First-principles data

[r²SCAN] BaSrZnB2O6 [Cm] (remark: without LO-TO splitting): highest zone-center phonon = 1243 cm-1
[r²SCAN] ordered W0.5Mo0.5Pt [P4/mmm, #123]: bulk modulus = 305 GPa
[HSE] HgBe3S2Te2 [Cm]: calculated band gap = 0.0 eV
[r2SCAN+D3(BJ)] InAl5As3P3 [P3m1, #156], -3% biaxial strain parallel to (0001), zero out-of-plane strain: energy relative to the unstrained cell = 27.00 meV/atom, mean in-plane stress, positive in tension = -6.822 GPa
[LDA] Hf3Ag2AuZn6 [Immm, #71] (remark: doubtful: it includes the strain energy of another functional's geometry): formation energy = -0.2 eV/atom
[PET-OMAD-S (machine-learned potential)] Cs2AgRhH6 [P-3m1, #164]: bulk modulus = 22 GPa
[r²SCAN] CdSiPBi [I212121, #24], +1.2% axial strain in the [010] direction: lowest optical phonon at the zone centre (negative if imaginary) = 37.81 cm⁻¹
[rVV10] Hf2TaSe4Te2 [P3m1, #156]: elastic constant C33 = 45.48 GPa, elastic constant C44 = 12.57 GPa, Poisson's ratio (Hill average) = 0.242